Simulation summary

* rutile VO2 (P42/mnm): r²SCAN elastic constant C13 154.2 GPa, elastic constant C33 486.4 GPa, elastic constant C44 131.4 GPa, largest spin moment on one atom 1.118 μB, Poisson's ratio (Hill average) 0.286